formula  space group  functional  remark  formation enthalpy [eV/atom]
S1 Se1 Sn2 Te2  C2/m, #12  SevenNet-0 (machine-learned potential)  -  -0.25
chromium disulfide (CrS2)  I-42d, #122  MACE-MPA-0 (machine-learned potential)  doubtful: it includes the strain energy of another functional's geometry  -0.35
Ge2 Si2 Ta1 Ti1  F222, #22  PET-MAD-S 1.6 (machine-learned potential)  -  -0.39
fluorite-type PtGa2  -  GGA-PBE  -  -0.57